Simulation summary

1. aqueous Si-Si bond cleavage of Si(OH)2-Si by OH⁻ plus N(CH3)4⁺, ten-atom silicon cage capped with H, edge site, as on the (100) face (cluster model), 3 additional explicit water molecules, 1 M preassociated etchant, associative pathway: PBE0-D3(BJ)/SMD//B3LYP-D4 (remark: this method missed its lab check) Δ‡G at 25 °C (greatest increase from the reactants or any preceding local minimum) 61.9 kJ/mol, per-bond log10 TST rate (rate in s⁻¹) for 1 M preassociated etchant at T = 25 °C 2.0